{"formula": "HfSi5C4Ge2", "sg": "Pmm2", "case": "-1.6% (100) biaxial strain", "xc": "PBE", "remark": "doubtful", "energy relative to the unstrained structure [meV atom⁻¹]": 6.730}
{"formula": "δ′-Ti2N", "case": "+0.8% (001) biaxial strain", "xc": "PET-MAD-S 1.6 (machine-learned potential)", "energy relative to the unstrained structure [meV atom⁻¹]": 1.977, "⟨σ_∥⟩ (tension positive) [GPa]": 3.086}
{"formula": "MgCdNF", "sg": "P3m1", "case": "+1.5% (0001) biaxial strain", "xc": "PBEsol", "energy relative to the unstrained structure [meV atom⁻¹]": 2.171, "⟨σ_∥⟩ (tension positive) [GPa]": 1.627}
{"formula": "vacancy-ordered double perovskite Cs2SnCl6", "sg": "Fm-3m", "case": "+1.5% (001) biaxial strain", "xc": "AM05", "energy relative to the unstrained structure [meV atom⁻¹]": 0.397, "⟨σ_∥⟩ (tension positive) [GPa]": 0.179}